{"compound": "methylated amorphous SiO2 (a model of SiOCH), with 2.8 Si-CH3 and 1.4 OH per nm², carrying the product of O-H* + Ru(EtCp)(dmpd) → O-Ru(EtCp)* + Hdmpd", "system": "H2 adsorbed, 1.45 nm² cell", "method": "ωB97M-V//r²SCAN+rVV10", "remark": "not checked against measurements; one patch of a glass that a learned potential made; the precursor's own reaction is doubtful; the slab may have a lower form", "adsorption energy of the intact molecule, negative when bound [eV]": -0.47}